When Li6SnGeSb6Te14 (space group R3, rhombohedral) (temperature: 600, bands: hse06, carriers: electrons, doping: 19) is calculated with perturbation theory (r2SCAN), the high-frequency dielectric constant used as input to AMSET is 22.0.